Computed values

Q: What does r2SCAN with a full core hole give for an O atom (of a hydroxyl; neighbours Zn at 2.08 Å (which has 5 O), In at 2.27 Å (6 O), In at 2.32 Å (6 O); H at 0.971 Å; 0.97 Å from the defect) at interstitial H (charge +1; as a hydroxyl; nearest metals Zn at 2.4 Å, In at 2.5 Å, In at 2.8 Å, Ga at 2.9 Å and Zn at 2.9 Å) in amorphous mixed oxide of indium, gallium and zinc in the atomic proportions 1:3:2 (spectrum broadened by 1 eV, photon energies calibrated using the experimental ZnO peak) (remark: not checked against measurements; a learned potential made the glass)?
A: The O K-edge absorption cross section at the 1st of 2 peaks is 1.31 Mb and the O K-edge XANES peak height (absolute cross section, 2nd of 2 peaks) is 0.99 Mb.

Task: estimate the r2SCAN with half a core hole result for an O atom (neighbours Ga at 1.86 Å (which has 4 O), Zn at 1.99 Å (4 O), Zn at 2.00 Å (5 O), In at 2.42 Å (6 O); 2.08 Å from the defect) at an O vacancy (charge +2; the missing O was bonded to 2 In and 2 Zn; nearest metals Zn at 2.3 Å, In at 2.4 Å, Zn at 2.5 Å, In at 2.6 Å and Zn at 3.0 Å) in amorphous mixed oxide of indium, gallium and zinc in the atomic proportions 5:1:6 (spectrum broadened by 1 eV, photon energies calibrated using the experimental ZnO peak) (remark: not checked against measurements; a learned potential made the glass).
Answer: O K-edge absorption cross section at the 1st of 3 peaks 1.23 Mb, O K-edge XANES peak height (absolute cross section, 2nd of 3 peaks) 0.90 Mb and maximum cross-section of the 3rd of 3 peaks in the O K-edge absorption spectrum 0.58 Mb

Q: What does r2SCAN with half a core hole give for an O atom (neighbours Ga at 1.87 Å (which has 4 O), Zn at 1.95 Å (4 O), Zn at 2.10 Å (4 O), Zn at 2.11 Å (4 O)) in amorphous mixed oxide of indium, gallium and zinc in the atomic proportions 1:3:6 (quenched sample no. 4, free of defects, convolved with a 1 eV broadening function, energies calibrated on the observed peak of ZnO) (remark: not checked against measurements; a learned potential made the glass)?
A: The O K-edge absorption cross section at the 1st of 3 peaks is 1.35 Mb, the O K-edge XANES peak height (absolute cross section, 2nd of 3 peaks) is 1.01 Mb and the maximum cross-section of the 3rd of 3 peaks in the O K-edge absorption spectrum is 0.50 Mb.

Q: What does r2SCAN with a full core hole give for an O atom (neighbours Ga at 1.80 Å (which has 4 O), Zn at 1.87 Å (4 O), In at 2.20 Å (6 O); 3.53 Å from the defect) at an O vacancy (charge 0; the missing O was bonded to 1 Ga and 2 Zn; nearest metals Zn at 1.8 Å, Zn at 2.4 Å, Ga at 3.5 Å, Zn at 3.6 Å and Zn at 3.6 Å) in amorphous InGaZnO4 (a-InGaZnO4) (spectrum broadened by 1 eV, photon energies calibrated using the experimental ZnO peak) (remark: not checked against measurements; a learned potential made the glass; it may ionize in a larger cell; includes a lasting rearrangement of the glass)?
A: The O K-edge absorption cross section at the 1st of 2 peaks is 0.97 Mb and the O K-edge XANES peak height (absolute cross section, 2nd of 2 peaks) is 0.89 Mb.

Task: estimate the r2SCAN with half a core hole result for an O atom (neighbours Ga at 1.80 Å (which has 4 O), Ga at 1.83 Å (4 O), In at 2.17 Å (6 O)) in amorphous mixed oxide of indium, gallium and zinc in the atomic proportions 4:2:3 (quenched sample no. 2, free of defects, convolved with a 1 eV broadening function, energies calibrated on the observed peak of ZnO) (remark: not checked against measurements; a learned potential made the glass).
Answer: O K-edge absorption cross section at the 1st of 3 peaks 1.01 Mb, O K-edge XANES peak height (absolute cross section, 2nd of 3 peaks) 1.11 Mb and maximum cross-section of the 3rd of 3 peaks in the O K-edge absorption spectrum 0.51 Mb

Task: estimate the LAK with a full core hole on r2SCAN geometries result for an O atom (neighbours Ga at 1.85 Å (which has 5 O), In at 2.02 Å (6 O), In at 2.22 Å (6 O)) in amorphous indium gallium oxide with an atomic In:Ga ratio of 1:1 (quenched sample no. 2, free of defects, convolved with a 1 eV broadening function, energies calibrated on the observed peak of ZnO) (remark: not checked against measurements; a learned potential made the glass).
Answer: O K-edge absorption cross section at the 1st of 5 peaks 0.68 Mb, O K-edge XANES peak height (absolute cross section, 2nd of 5 peaks) 0.91 Mb, maximum cross-section of the 3rd of 5 peaks in the O K-edge absorption spectrum 0.57 Mb, O K-edge NEXAFS peak height (absolute cross section, 4th of 5 peaks) 0.77 Mb and O K-edge NEXAFS peak height (absolute cross section, 5th of 5 peaks) 0.39 Mb

Q: What does r2SCAN with half a core hole give for an O atom (neighbours In at 2.10 Å (which has 5 O), In at 2.20 Å (6 O), In at 2.24 Å (6 O), In at 2.27 Å (5 O)) in amorphous In2O3 (a-In2O3) (quenched sample no. 2, free of defects, convolved with a 1 eV broadening function, energies calibrated on the observed peak of ZnO) (remark: not checked against measurements; a learned potential made the glass)?
A: The O K-edge absorption cross section at the 1st of 2 peaks is 1.44 Mb and the O K-edge XANES peak height (absolute cross section, 2nd of 2 peaks) is 0.95 Mb.

Task: estimate the LAK with a full core hole on r2SCAN geometries result for the mean spectrum of 8 random O atoms in amorphous indium gallium oxide with an atomic In:Ga ratio of 3:1 (quenched sample no. 2, free of defects, convolved with a 1 eV broadening function, energies calibrated on the observed peak of ZnO) (remark: not checked against measurements; a learned potential made the glass).
Answer: σ_peak of the O K-edge absorption (single peak) 0.95 Mb

Task: estimate the r2SCAN with half a core hole result for an O atom (neighbours Ga at 1.85 Å (which has 5 O), Ga at 1.85 Å (5 O), Ga at 1.96 Å (5 O)) in amorphous Ga2O3 (defect-free, quenched sample 2, 1 eV broadening, energy scale calibrated to ZnO's measured peak) (remark: not checked against measurements; a learned potential made the glass).
Answer: O K-edge absorption cross section at the 1st of 3 peaks 1.08 Mb, O K-edge XANES peak height (absolute cross section, 2nd of 3 peaks) 1.04 Mb and maximum cross-section of the 3rd of 3 peaks in the O K-edge absorption spectrum 0.54 Mb

Task: estimate the r2SCAN with half a core hole result for an O atom (neighbours Ga at 1.84 Å (which has 5 O), Zn at 1.91 Å (4 O), Zn at 1.97 Å (4 O)) in amorphous mixed oxide of indium, gallium and zinc in the atomic proportions 1:1:2 (quenched sample no. 3, free of defects, convolved with a 1 eV broadening function, energies calibrated on the observed peak of ZnO) (remark: not checked against measurements; a learned potential made the glass).
Answer: O K-edge absorption cross section at the 1st of 4 peaks 1.07 Mb, O K-edge XANES peak height (absolute cross section, 2nd of 4 peaks) 0.91 Mb, maximum cross-section of the 3rd of 4 peaks in the O K-edge absorption spectrum 0.78 Mb and O K-edge NEXAFS peak height (absolute cross section, 4th of 4 peaks) 0.48 Mb

Task: estimate the LAK with a full core hole on r2SCAN geometries result for an O atom (neighbours Zn at 1.98 Å (which has 5 O), Zn at 2.05 Å (4 O), In at 2.08 Å (6 O), In at 2.11 Å (5 O)) in amorphous indium zinc oxide with an atomic In:Zn ratio of 1:1 (quenched sample no. 2, free of defects, convolved with a 1 eV broadening function, energies calibrated on the observed peak of ZnO) (remark: not checked against measurements; a learned potential made the glass).
Answer: O K-edge absorption cross section at the 1st of 3 peaks 0.71 Mb, O K-edge XANES peak height (absolute cross section, 2nd of 3 peaks) 0.71 Mb and maximum cross-section of the 3rd of 3 peaks in the O K-edge absorption spectrum 1.07 Mb

Task: estimate the LAK with a full core hole on r2SCAN geometries result for an O atom (neighbours Ga at 1.85 Å (which has 5 O), In at 2.08 Å (6 O), In at 2.13 Å (6 O)) in amorphous mixed oxide of indium, gallium and zinc in the atomic proportions 2:1:1 (quenched sample no. 2, free of defects, convolved with a 1 eV broadening function, energies calibrated on the observed peak of ZnO) (remark: not checked against measurements; a learned potential made the glass).
Answer: O K-edge absorption cross section at the 1st of 3 peaks 1.06 Mb, O K-edge XANES peak height (absolute cross section, 2nd of 3 peaks) 0.76 Mb and maximum cross-section of the 3rd of 3 peaks in the O K-edge absorption spectrum 0.76 Mb

Q: What does r2SCAN with a full core hole give for an O atom (neighbours Ga at 1.82 Å (which has 4 O), Zn at 1.92 Å (4 O), Zn at 1.93 Å (4 O)) in amorphous mixed oxide of indium, gallium and zinc in the atomic proportions 1:2:1 (1 eV broadening applied, energies calibrated with the experimental ZnO peak, for defect-free quenched realization 2 after reorganising to a lower-energy structure) (remark: not checked against measurements; a learned potential made the glass)?
A: The O K-edge absorption cross section at the 1st of 3 peaks is 1.12 Mb, the O K-edge XANES peak height (absolute cross section, 2nd of 3 peaks) is 0.84 Mb and the maximum cross-section of the 3rd of 3 peaks in the O K-edge absorption spectrum is 0.50 Mb.

Q: What does r2SCAN with a full core hole give for an O atom (of a hydroxyl; neighbours Zn at 2.12 Å (which has 4 O), In at 2.19 Å (5 O), In at 2.20 Å (6 O); H at 0.982 Å; 0.98 Å from the defect) at interstitial H (charge +1; as a hydroxyl; nearest metals In at 2.5 Å, In at 2.6 Å, Zn at 2.8 Å, In at 3.1 Å and Ga at 3.3 Å) in amorphous mixed oxide of indium, gallium and zinc in the atomic proportions 10:1:1 (spectrum broadened by 1 eV, photon energies calibrated using the experimental ZnO peak) (remark: not checked against measurements; a learned potential made the glass)?
A: The O K-edge absorption cross section at the 1st of 3 peaks is 1.23 Mb, the O K-edge XANES peak height (absolute cross section, 2nd of 3 peaks) is 1.20 Mb and the maximum cross-section of the 3rd of 3 peaks in the O K-edge absorption spectrum is 0.79 Mb.

Q: What does LAK with a full core hole on r2SCAN geometries give for an O atom (neighbours Zn at 1.92 Å (which has 4 O), Zn at 1.97 Å (4 O), Zn at 1.98 Å (4 O), Zn at 1.99 Å (4 O)) in amorphous mixed oxide of indium, gallium and zinc in the atomic proportions 1:1:4 (quenched sample no. 2, free of defects, convolved with a 1 eV broadening function, energies calibrated on the observed peak of ZnO) (remark: not checked against measurements; a learned potential made the glass)?
A: The O K-edge absorption cross section at the 1st of 3 peaks is 1.15 Mb, the O K-edge XANES peak height (absolute cross section, 2nd of 3 peaks) is 0.70 Mb and the maximum cross-section of the 3rd of 3 peaks in the O K-edge absorption spectrum is 0.46 Mb.

Q: What does r2SCAN with half a core hole give for an O atom (neighbours In at 2.06 Å (which has 5 O), In at 2.09 Å (5 O), In at 2.15 Å (5 O)) in amorphous mixed oxide of indium, gallium and zinc in the atomic proportions 3:1:1 (quenched sample no. 1, free of defects, convolved with a 1 eV broadening function, energies calibrated on the observed peak of ZnO) (remark: not checked against measurements; a learned potential made the glass)?
A: The σ_peak of the O K-edge absorption (single peak) is 1.26 Mb.

Task: estimate the LAK with a full core hole on r2SCAN geometries result for an O atom (of a hydroxyl; neighbours Zn at 1.99 Å (which has 5 O), In at 2.21 Å (6 O), In at 2.45 Å (6 O); H at 0.967 Å; 0.97 Å from the defect) at interstitial H (charge +1; as a hydroxyl; nearest metals Zn at 2.5 Å, Ga at 2.5 Å, In at 2.6 Å, In at 2.8 Å and In at 2.9 Å) in amorphous mixed oxide of indium, gallium and zinc in the atomic proportions 3:1:2 (spectrum broadened by 1 eV, photon energies calibrated using the experimental ZnO peak) (remark: not checked against measurements; a learned potential made the glass).
Answer: O K-edge absorption cross section at the 1st of 2 peaks 1.66 Mb and O K-edge XANES peak height (absolute cross section, 2nd of 2 peaks) 0.78 Mb

Q: What does r2SCAN with a full core hole give for an O atom (neighbours Zn at 1.98 Å (which has 4 O), Zn at 1.99 Å (4 O), Zn at 2.06 Å (3 O), In at 2.10 Å (5 O); 2.74 Å from the defect) at an O vacancy (charge 0; the missing O was bonded to 2 In and 2 Zn; nearest metals Zn at 1.6 Å, Zn at 1.8 Å, In at 1.9 Å, In at 2.8 Å and Zn at 2.9 Å) in amorphous indium zinc oxide with an atomic In:Zn ratio of 1:3 (spectrum broadened by 1 eV, photon energies calibrated using the experimental ZnO peak) (remark: not checked against measurements; a learned potential made the glass)?
A: The O K-edge absorption cross section at the 1st of 3 peaks is 0.86 Mb, the O K-edge XANES peak height (absolute cross section, 2nd of 3 peaks) is 0.78 Mb and the maximum cross-section of the 3rd of 3 peaks in the O K-edge absorption spectrum is 0.35 Mb.